Calculated properties

When the reaction Si-O + HCl → Si-Cl + H-O of one molecule with one Si-O bond in borosilicate glass with four B to 15 Si (modelled as Si30B8O72) (at one 1.62 Å bond picked for a low transition state, with the attacked Si bonded to 4 O, and the leaving O to 2 Si at an angle of 127° to the bond) is calculated with r²SCAN+rVV10 (remark: not checked against measurements; the glass is a bond-switching model), the relative energy ΔE of the reactant complex (free gas + empty glass = 0) is -0.44 eV.
We ran r²SCAN-D4//ωB97X-D3(BJ) on the reactant complex of the gas-phase oxidative addition MoHCp(CO)2 + CH3OH → MoH2(CH3O)Cp(CO)2 (singlet) (remark: not checked against measurements) and found that its enthalpy minus the summed enthalpies of the isolated reactants, all at 298 K is -97.8 kJ/mol.
When Zn(C$_{2}$H$_{5}$)$_{2}$ on the (111) surface of platinum is calculated with rev-vdW-DF2 (remark: this method missed its lab check on binding energies; some starts fell apart, so it may be short-lived), the adsorption free energy in the harmonic approximation at 200 °C and 10 Pa is -0.35 eV, the adsorption free energy in the harmonic approximation at 300 °C and 10 Pa is -0.10 eV and the adsorption free energy in the harmonic approximation at 400 °C and 10 Pa is 0.14 eV.
When the reaction Al* + 3 F* + SiCl4(g) → Al vacancy + AlF2Cl(g) + SiFCl3(g) at a top Al atom (originally bonded to 6 F) on α-AlF$_{3}$(01$\bar{1}$2) at the hexacoordinated surface site (1.92 nm² surface cell) is calculated with HSE06-D3(BJ)//r²SCAN+rVV10 (remark: r2SCAN+rVV10 missed its lab check on which materials etch), the net reaction energy per atom removed is 5.02 eV.